Calculated properties

Task: estimate the HSE06 result for V_O–Cl_O in monoclinic ZrO₂ (charge 0, spin 1/2, on the O site with 3 Zr at a mean 2.09 Å and the O site with 3 Zr at a mean 2.09 Å, about C1 symmetry, nucleus: Zr with 6 O at 2.03 to 2.32 Å, 4.01 Å from the atom with the most spin) (remark: hardly checked against measurements for such a metal; the orbital term is left out, and may be large; the isotropic part lacks core polarization).
Answer: ⁹¹Zr dipolar hyperfine term T (A∥ = a_iso + 2T) 1.86 MHz